Simulation summary

YTaNb26V26C54 (space group P-3m1, #164) by DFT (PBEsol) => volume per atom 10 Å3/atom
KHfZr2O2N2 (space group R3m, #160), (0001)-oriented surface by r2SCAN meta-GGA => surface energy per unit area 0.3 J/m^2